Computed values

1. rhombohedral Cu₃TeS₃Cl (R3m), (10-10) biaxial strain, ε = -0.8%: PW91 computed electronic band gap 0.71 eV